Computed values

HBO (Pca21) by HSE06 => calculated lowest direct bandgap 8.65 eV
Pd<sub>3</sub>In<sub>2</sub> (Pnma) by r2SCAN => mean atomic volume 18.2 Å3/atom
K3Ac2Te4I (P21/m) by r²SCAN+rVV10 => magnetic moment per atom 0.00 Bohr magnetons per atom
double perovskite Ca<sub>2</sub>MnReO<sub>6</sub> by r²SCAN+U => E<sub>form</sub> -2.59 eV/atom
NaGdO<sub>2</sub> (R-3m) by r2SCAN => theoretical density 6.15 g/cm³, cohesive energy E<sub>c</sub> 5.63 eV/atom
NaAsF4 (P21212) by HSE06 => calculated lowest direct bandgap 6.56 eV
titanium monohydride (TiH) (P-42m) by r2SCAN => theoretical density 4.08 g/cm³, cohesive energy E<sub>c</sub> 3.90 eV/atom, N(E<sub>F</sub>) 0.434 per eV per atom
divanadium hydride (V<sub>2</sub>H) (I4<sub>1</sub>/amd) by r2SCAN => E<sub>form</sub> -0.15 eV/atom